We ran PBEsol on Zn$_{4}$OTe$_{2}$S [P$\bar{4}$2m] and found that its formation energy per atom is -0.58 eV atom⁻¹.
When CdZnGe2Bi4 [I-4] is calculated with MACE-MPA-0 (machine-learned potential), the mean atomic volume is 33.9 Å³/atom.
We ran GLLB-SC on HgZn$_{2}$S$_{2}$Se [Imm2] and found that its electron effective mass m* is 0.12 m_0.
We ran r2SCAN+rVV10 on TaFe$_{2}$In [Fm$\bar{3}$m] and found that its mean atomic volume is 13.9 Å³/atom.